DFT results

compound; symmetry; case; functional; specific surface energy [J/m2]
WO3; P21/c; (001) surface; r2SCAN+U; 0.43